DFT results

crystal & space group & method & B_0 [GPa] \\
\hline
ordered VW0.25Mo0.75 & Pmmm & DFT-r2SCAN & 242 \\
scandium cobalt carbide (ScCoC2) & P4/nmm & DFT-r2SCAN & 216 \\
C10H24CdCl2N4S2 & P-1 & r2SCAN+rVV10 & 16 \\
Y2MnCoSi2 & P-4m2 & DFT-r2SCAN & 89 \\
Hf2ON2 & P1 & DFT-r2SCAN & 224 \\
Zr-In-Ga compound ZrIn2Ga & I4/mmm & DFT-r2SCAN & 93 \\
Pd2Be & I4/mmm & DFT-r2SCAN & 183 \\
Sb2SeS2 & C2/m & r2SCAN+rVV10 & 21 \\